PBEsol on HSE06 geometries run on wurtzite gallium nitride (space group P6_3mc), sodium on the gallium site, charge 0, spin 1, about Cs symmetry, nucleus: Ga with 4 N at 1.93 to 1.94 Å, 1.94 Å from the atom with the most spin, mean of 2 alike, the higher in isotropic coupling's size of 2 such finished: quadrupole coupling eQVzz/h of ⁶⁹Ga = 10.1 MHz, net spin on the atom (in its Voronoi cell) = -0.002 electrons